{"formula": "cation-ordered wurtzite Zn₃WN₄", "case": "hole transport", "xc": "r²SCAN + spin-orbit coupling", "Seebeck coefficient at 900 K (doping 1e+18 per cm³) [μV/K]": 748, "Seebeck coefficient at 900 K (doping 1e+19 per cm³) [μV/K]": 551, "Seebeck coefficient at 900 K (doping 1e+20 per cm³) [μV/K]": 356, "Seebeck coefficient at 900 K (doping 1e+21 per cm³) [μV/K]": 182}